Computed values

r2SCAN meta-GGA predicts that Zn3Li2NaP3 (space group Imm2) has an electronic dielectric constant of 8.89. HSE06 hybrid DFT predicts that Na2BaMg(PO4)2 (space group P-3m1) has an E_f of -2.7 eV/atom.